First-principles data

| Crystal | Case | Functional | Remark | Result |
|---|---|---|---|---|
| free-standing (011) slab of polar orthorhombic (Pca21) Hf$_{0.5}$Zr$_{0.5}$O$_{2}$ with 8 cation layers | polar axis [001], Hf planes alternating with Zr planes, adsorbed F⁻ (positive face) and H⁺ (negative face), each at a coverage of 1 per 37 Å² | r2SCAN+rVV10 | not checked against measurements | average Bader charge per cation in cation layer 1 from the P+ surface 2.63 e; average Bader charge per cation in cation layer 2 from the P+ surface 2.65 e; average Bader charge per cation in cation layer 3 from the P+ surface 2.67 e; average Bader charge per cation in cation layer 4 from the P+ surface 2.67 e; average Bader charge per cation in cation layer 5 from the P+ surface 2.67 e; average Bader charge per cation in cation layer 6 from the P+ surface 2.67 e |
| a free-standing (111) film of 5 cation layers cut from cubic (Fm-3m) ZrO2 | bare, held to its symmetry | r2SCAN+rVV10 | not checked against measurements; keeps its phase only while its symmetry is held | mean cation Bader charge Q$_{B}$ in cation layer 1 from the surface, averaged over the upper and lower faces 2.69 e; mean cation Bader charge Q$_{B}$ in cation layer 2 from the surface, averaged over the upper and lower faces 2.72 e; mean cation Bader charge Q$_{B}$ in cation layer 3 from the surface, averaged over the upper and lower faces 2.72 e |
| substrate-free HfO$_{2}$ film 8 cation layers thick, cut parallel to the (112) plane of the tetragonal P42/nmc crystal | indexing cell 3.6 × 3.6 × 5.2 Å, biaxial strain: +3%, adsorbates: none | r2SCAN+rVV10 | not checked against measurements; the film left that phase as it relaxed, and what it became depends on the search | mean cation Bader charge Q$_{B}$ in cation layer 1 from the surface, averaged over the upper and lower faces 2.56 e; mean cation Bader charge Q$_{B}$ in cation layer 2 from the surface, averaged over the upper and lower faces 2.64 e; mean cation Bader charge Q$_{B}$ in cation layer 3 from the surface, averaged over the upper and lower faces 2.66 e; mean cation Bader charge Q$_{B}$ in cation layer 4 from the surface, averaged over the upper and lower faces 2.67 e |